DFT results

Task: estimate the DFT (LDA) result for Al4CuMo [#166].
Answer: mean atomic volume 16.3 Å3/atom

Q: What does DFT-PBEsol give for iron monoboride [#63] ((001) biaxial strain, ε = +1.2%)?
A: The softest optical mode frequency at q = 0 (negative if unstable) is 224.0 1/cm.

Task: estimate the HISS result for Mn3Ir3CrV [#187] (ε_[11-20] = -1%, uniaxial) (remark: doubtful: the cells may differ in a second way, such as a distortion that only some of them made, so their differences needn't come from the stated change).
Answer: mean atomic volume 12.4 Å3/atom

Q: What does MACE-MPA-0 (machine-learned potential) give for CuHg2InSe4 [Cm]?
A: The incompressibility is 40 GPa.

Q: What does GW (G0W0 from r2SCAN) give for ZnSrBa2S4 [#10]?
A: The computed direct gap Eg,dir is 2.939 eV.

Q: What does GAM give for Pt2PdPbO6 [#65]?
A: The N(E) within ~0.2 eV of EF is 0.478 states/eV per atom, the GH is 52.87 GPa, the aggregate Young's modulus Y (VRH) is 141.6 GPa, the Hill-averaged Poisson ratio is 0.339, the isotropic aggregate VP is 4.646 km/s and the S-wave velocity of the polycrystalline material is 2.294 km/s.

Q: What does DFT-r2SCAN give for Rb2TeO2F4 [I4/m] (-1.6% uniaxial strain along [001])?
A: The computed direct gap Eg,dir is 4.085 eV.

Task: estimate the DFT-PBEsol result for BaAuNiGa [R3m].
Answer: incompressibility 61 GPa

Task: estimate the DFT-HSE06 result for CoW2Ta3 [#123] (remark: without LO-TO splitting).
Answer: highest optical phonon frequency at Γ 235 1/cm

Task: estimate the DFT-HSE06 result for Bi2CaSrO6 [#146] (under biaxial strain of -2.25% in the (10-10) plane, other dimensions fixed).
Answer: computed direct gap Eg,dir 3.775 eV, energy difference ΔE with respect to the unstrained lattice 9.773 meV atom⁻¹ and half-trace of the in-plane stress tensor (compression negative) -4.850 GPa

Task: estimate the SCAN result for MoTaZrSi6 [#3].
Answer: formation enthalpy -0.42 eV atom⁻¹

Q: What does rev-vdW-DF2 give for Zn3HgS4 [P-43m]?
A: The formation enthalpy is -0.73 eV atom⁻¹.